DFT results

1. bare Al(111), ordered monolayer of the carboxylic acid C7HF5O2 (R-COOH → RCOO* + ½ H2, R = pentafluorophenyl), 2.9 molecules per nm², 1 per cell: rev-vdW-DF2 (remark: not checked against measurements) substrate work function before coating 4.22 eV
2. adsorbate-free Ir(111) surface, ordered monolayer of the thiol C11H25NS (R-SH → RS* + ½ H2, R = 11-aminoundecyl), 4.49 molecules per square nanometre, with 2 in the computational cell: optB88-vdW on rev-vdW-DF2 geometries (remark: not checked against measurements; noisy by about 0.05 eV) substrate work function before coating 5.77 eV
3. adsorbate-free Au(111) surface, ordered monolayer of the sulfonic acid C18H38O3S (R-SO3H → RSO3* + ½ H2, R = octadecyl), 3.92 molecules per square nanometre, with 2 in the computational cell: optB88-vdW on rev-vdW-DF2 geometries (remark: not checked against measurements; noisy by about 0.05 eV; without the herringbone reconstruction) substrate work function before coating 5.51 eV
4. clean RuO2(110) surface, ordered monolayer of the thiol C12H26S (R-SH → RS* + H*, R = dodecyl, H* on a surface anion), 2.55 molecules per square nanometre, with 1 in the computational cell: BEEF-vdW on rev-vdW-DF2 geometries (remark: not checked against measurements; r2SCAN+rVV10's magnetism here may be an artefact) substrate work function before coating 5.78 eV
5. adsorbate-free Cu(110) surface, ordered monolayer of the amine C6H7N (R-NH2 → RNH2*, R = phenyl), 3.19 molecules per square nanometre, with 2 in the computational cell: r2SCAN+rVV10 on rev-vdW-DF2 geometries (remark: not checked against measurements) substrate work function before coating 4.56 eV
6. bare CoSi2(111), ending in a Si-Co-Si trilayer, ordered monolayer of the phosphonic acid C4H11O3P (R-PO(OH)2 → RPO3H* + ½ H2, R = butyl), 3.28 molecules per square nanometre, with 2 in the computational cell: BEEF-vdW on rev-vdW-DF2 geometries (remark: not checked against measurements) substrate work function before coating 5.37 eV